Simulation summary

r2SCAN run on tetragonal BeHg2Zn2Se5 (I-4m2) (remark: without LO-TO splitting) finished: ω_max(Γ) = 472 cm-1
r2SCAN run on MnTiF6 (Fm-3m) finished: E_form = -3.42 eV per atom